Simulation summary

According to the Wannier-Mott model (on r²SCAN's masses and permittivity), SbSeBr in Pnma has a radius of the exciton by the Wannier-Mott model of 10.4 Å and a binding energy of the exciton by the Wannier-Mott model of 0.086 eV.

According to the Wannier-Mott model (on r²SCAN's masses and permittivity), CsNa2Sb in Fm-3m has a radius of the exciton by the Wannier-Mott model of 41.5 Å and a binding energy of the exciton by the Wannier-Mott model of 0.023 eV.

At the the Wannier-Mott model (on r²SCAN's masses and permittivity) level, CsPb2Br5 in Cmmm shows a radius of the exciton by the Wannier-Mott model of 13.9 Å and a binding energy of the exciton by the Wannier-Mott model of 0.113 eV.

At the the Wannier-Mott model (on r²SCAN's masses and permittivity) level, chalcopyrite copper gallium sulfide shows a radius of the exciton by the Wannier-Mott model of 31.3 Å and a binding energy of the exciton by the Wannier-Mott model of 0.031 eV.